tetragonal Y4AsTe3(100) surface (I4/mmm), 6.0 Å thin film | N12 | work function φ: 2.99 eV